First-principles data

Task: estimate the CAM-B3LYP+SOC result for Sr substituting for Ca (14-fold site) in Ca9Sn3O2 (P-3m1) (1 in 18).
Answer: calculated widest gap near the Fermi level 2.717 eV and calculated gap between filled and empty levels 2.717 eV

Q: What does DFT (LDA) give for Nb3VMo2Si4 (Amm2) (remark: doubtful: it includes the strain energy of another functional's geometry)?
A: The formation energy is -0.5 eV per atom.

Task: estimate the rev-vdW-DF2 result for a (1 0 0)-oriented HfZrCoAs surface (#11) (9.9-Å-thick slab).
Answer: work function 4.3 eV

Q: What does HISS give for Ti2Mo2CN3 (P3m1)?
A: The largest spin moment on one atom is 0.489 μB.

Q: What does r2SCAN+D3(BJ) give for Al₃NiTe₄Br₄ (#1) (remark: doubtful: it includes the strain energy of another functional's geometry)?
A: The energy of mixing from NiTeBr and AlTeBr in the C2/m structure is 55.29 meV/atom.

Q: What does hybrid DFT (HSE06) give for neutral interstitial copper in CaMgF₄ (#15) (supercell of 24 atoms)?
A: The calculated gap between filled and empty levels is 1.221 eV, the net spin moment of the cell is 1 μB and the largest spin moment on one atom is 0.150 μB.

Q: What does SevenNet-l3i5 (machine-learned potential) give for SrSnO₃ (#74)?
A: The formation energy is -2.2 eV per atom.

Task: estimate the hybrid DFT (HSE06) result for a neutral C interstitial in K2NbRuO6 (Fm-3m) (30-atom cell, from the pure elements) (remark: doubtful: it includes the strain energy of another functional's geometry).
Answer: formation energy 0.7 eV

Q: What does DFT (r2SCAN) give for TaVPd₆ (#123)?
A: The lattice constant a is 5.569 Å and the lattice constant c is 3.877 Å.

Task: estimate the r2SCAN+D3(BJ) result for an ultrathin sheet of Ti₂TeSe₆ (#12) (1 ML).
Answer: ionization energy 5.6 eV

Q: What does r2SCAN+rVV10 give for the (110) surface of NiAu2Zn (P4mm) (8.1 Å film)?
A: The calculated band gap is 0.0 eV.

Q: What does hybrid DFT (HSE06) give for a (1 1 0)-oriented Sc₂InAlN₄ surface (#99) (11.1-Å-thick slab)?
A: The ionization energy is 4.4 eV.

Task: estimate the HSE12+SOC result for InAlTe₃ (#14).
Answer: calculated band gap 1.5 eV

Q: What does v2-sregTM give for silicon-site cadmium in fluorite-type CoSi₂ (6.25% Cd-doped)?
A: The density of states within about 0.4 eV of the Fermi level is 0.432 states/eV per atom.

Task: estimate the PBEsol+DMFT result for FeCo₄Ni₇ (#2).
Answer: largest lasting moment of a d shell in the paramagnet 2.461 μB and largest instantaneous moment of a d shell 2.714 μB

Q: What does r2SCAN+rVV10 give for a (1 1 0)-oriented CoCr₂Se₄ surface (#12) (3.4-Å-thick slab) (remark: doubtful: it includes the strain energy of another functional's geometry)?
A: The surface energy is 0.8 J/m².

Task: estimate the HISS result for a (0 1 0)-oriented Cu₂GeS₂Se surface (#44) (5.6-Å-thick slab).
Answer: calculated smallest direct gap 1.610 eV

Task: estimate the MACE-MPA-0 (machine-learned potential) result for iridium-site manganese in La₂IrPd (#225) (1/8 substitution).
Answer: substitution energy 2.1 eV

Task: estimate the SevenNet-0 (machine-learned potential) result for Hf₃Zr₃Ir₄Cu₂ (#12) (remark: doubtful: it relaxed to a cell whose proportions differ from the given one's by over 8%).
Answer: shear modulus (Hill average) 21.43 GPa, Young's modulus (Hill average) 61.44 GPa, highest zone-centre vibration of the computed cell 179.0 cm⁻¹, Poisson's ratio (Hill average) 0.433, longitudinal speed of sound in a polycrystal 3.711 km/s and transverse speed of sound in a polycrystal 1.272 km/s

Q: What does DFT (r2SCAN) give for a (0 1 0)-oriented V₂Se₃ surface (#11) (9.8-Å-thick slab)?
A: The ionization energy is 5.2 eV.

Task: estimate the PBEsol+D3 result for an ultrathin sheet of SbAsTe₃ (#62) (3-layer slab).
Answer: calculated band gap 0.6 eV

Task: estimate the DFT (r2SCAN) result for niobium-site strontium in Nb₂C (#164) (1/18 substitution).
Answer: lattice constant a 3.164 Å, lattice constant c 5.011 Å, mean distance from the doped site to its 3 nearest neighbours 2.496 Å and change in volume per atom 2.607 %

Q: What does PET-MAD-S 1.6 (machine-learned potential) give for Cl substituting for C (6-fold site) in rhombohedral Al4C3 (R-3m) (1 in 21)?
A: The substitution energy is 2.0 eV.

Task: estimate the SevenNet-0 (machine-learned potential) result for CeU3B3C5 (Pmm2) (remark: doubtful: the cell and its end members may not have kept one structure).
Answer: energy of mixing from U4B3C5 and Ce4B3C5 in the Pmm2 structure 13.30 meV/atom

Task: estimate the r2SCAN+rVV10 result for a neutral germanium vacancy in K₂BeGeTe₄ (#82) (32-atom host supercell, chemical potentials taken from the elemental phases) (remark: doubtful: it includes the strain energy of another functional's geometry).
Answer: formation energy 1.9 eV

Task: estimate the DFT-PBEsol result for the (100) surface of Cs3TaO4 (I-42m) (15.3 Å film).
Answer: electron affinity 2.0 eV

Q: What does DFT-PBEsol give for a (0001)-oriented Fe₆ZrGe₄ surface (#166) (19.7-Å-thick slab) (remark: not the ground state)?
A: The surface energy is 1.7 J/m².

Q: What does DD-RSH-CAM give for sulfur-site nitrogen in MgCu₂SiS₂Se₂ (#5) (1/8 substitution) (remark: doubtful)?
A: The calculated widest gap near the Fermi level is 1.997 eV.

Task: estimate the WC result for CsRbK₂Sr₄Bi₄ (#107) (remark: doubtful: it includes the strain energy of another functional's geometry).
Answer: energy of mixing from RbKSr2Bi2 and CsKSr2Bi2 in the P4mm structure 0.204 meV/atom

Q: What does hybrid DFT (HSE06) give for a (101̄1)-oriented BaCaBiBr surface (#166) (13.5-Å-thick slab)?
A: The ionization energy is 3.9 eV.

Task: estimate the mBEEF result for HfZr₂TiN₂ (#38).
Answer: density of states within about 0.2 eV of the Fermi level 0.469 states/eV per atom

Task: estimate the DFT (r2SCAN) result for Hf₄Co₂Ni₂Si₅Ge₃ (#8).
Answer: formation energy -0.5 eV per atom